First-principles data

Task: estimate the DFT-PBEsol result for the (10-10) surface of hexagonal diamond Sn (8.0 Å film with H-terminated surfaces).
Answer: E<sub>vac</sub> − E<sub>VBM</sub> 4.55 eV

Task: estimate the r2SCAN+D3(BJ) result for a 2D form of ordered In<sub>0.5</sub>Ga<sub>0.5</sub>S (space group No. 186) (layer count 1) (remark: doubtful).
Answer: E<sub>vac</sub> − E<sub>VBM</sub> 6.80 eV

Q: What does PBEsol+D3 give for the (010) surface of Ga<sub>2</sub>AlPAs<sub>2</sub> (space group No. 44) (slab thickness = 17.8 Å)?
A: The E<sub>vac</sub> − E<sub>VBM</sub> is 5.16 eV.

Q: What does HSE06@PBE give for the (010) surface of ordered Hf<sub>0.5</sub>Zr<sub>0.5</sub>O<sub>2</sub> (space group No. 7) (slab thickness = 10.1 Å)?
A: The E<sub>vac</sub> − E<sub>VBM</sub> is 8.24 eV.

Task: estimate the PW91 result for a thin (110)-oriented layer of BaS (thickness ≈ 11 Å, Pb substituted for the outermost Ba).
Answer: E<sub>vac</sub> − E<sub>VBM</sub> 5.23 eV

Task: estimate the PBEsol+U result for the (001) surface of ZnSn<sub>2</sub>O<sub>5</sub> (space group No. 63) (slab thickness = 15.6 Å).
Answer: E<sub>vac</sub> − E<sub>VBM</sub> 6.60 eV

Task: estimate the PBE0@PBE result for the (100) surface of SiGe (space group C2/m) (12.8 Å film, hydrogen-capped).
Answer: E<sub>vac</sub> − E<sub>VBM</sub> 5.21 eV

Task: estimate the DFT-PBEsol result for the (010) surface of cotunnite-type PbF<sub>2</sub> (slab thickness = 3.9 Å).
Answer: E<sub>vac</sub> − E<sub>VBM</sub> 6.84 eV

Task: estimate the HSE06@PBE result for the (001) surface of RbBSe<sub>3</sub> (space group No. 14) (slab thickness = 5.9 Å).
Answer: E<sub>vac</sub> − E<sub>VBM</sub> 5.23 eV

Task: estimate the DFT-PBEsol result for the (11-20) surface of GaAlNP (space group P3m1) (8.7 Å film).
Answer: E<sub>vac</sub> − E<sub>VBM</sub> 5.01 eV

Q: What does vdW-DF-C09 give for the (10-10) surface of SnC (space group No. 186) (12.3 Å film with H-terminated surfaces)?
A: The E<sub>vac</sub> − E<sub>VBM</sub> is 4.46 eV.

Q: What does r2SCAN+rVV10 give for the (010) surface of ordered InBr<sub>0.5</sub>I<sub>0.5</sub> (space group No. 38) (slab thickness = 9.3 Å)?
A: The E<sub>vac</sub> − E<sub>VBM</sub> is 5.05 eV.